Within TASK, substitutional Zn on an Hf site near the amorphous HfO₂/amorphous InGa₃Zn₂O₈ interface (distance to interface 2 = 0.9 Å, in a-HfO₂, O coordination number 6) (remark: one site in one model; shallow levels aren't counted) is found to have a stable charge with the Fermi level at the VBM of amorphous InGa3Zn2O8 of 0.00 e and a stable charge with the Fermi level at the CBM of amorphous InGa3Zn2O8 of -2 e.